Computed values

PBEsol ΔSCF on r2SCAN geometries gives a tantalum interstitial in GaN (charge +3, atom: Ta with 5 N at 1.97 to 2.72 Å and 1 Ga at 2.42 Å, part of the defect) (remark: such values missed their lab check, which had only other elements; metastable, as the same atoms form a lower defect; the frozen core may make Ta's shifts 10 to 20% too large) a Ta 4f core-level binding energy shift relative to substitutional Ta on the Ga site in charge state +2 of -0.30 eV.
PBEsol ΔSCF on r2SCAN geometries gives a Ta atom (bonded to 5 N at 2.06 to 2.38 Å; 2.1 Å from the defect's centre; in the electrode's outer plane) at an O vacancy (1.9 Å into the monoclinic HfO2(001) from the electrode's outer plane) in a stack of m-HfO2(001) between two TaN(001) contacts (remark: atoms' shifts narrowly missed their lab check; one small model of the interface; the stack has a lower, rebuilt form; atoms move off their sites) a Ta 4f CLS vs. the same atom with the defect absent of -0.33 eV, a ΔEB^initial(Ta 4f) vs. the same atom without the defect of -0.36 eV and a final-state contribution to the Ta 4f core-level shift relative to the same atom without the defect of 0.03 eV.